Simulation summary

Calculations on SnSi4C3Ge2 (I-4m2) with PET-OMat-S (machine-learned potential) yield a bulk modulus B0 of 114 GPa.
Calculations on intermetallic TiTaNbAl9 (Cm) with PET-OMAD-S (machine-learned potential) yield a bulk modulus B0 of 113 GPa.
Calculations on MnCoB2 (manganese cobalt boride) (Pmn21) with SevenNet-l3i5 (machine-learned potential) yield a bulk modulus B0 of 270 GPa.
With rVV10, we obtain for SnGeSeS (Pm) a bulk modulus B0 of 30 GPa.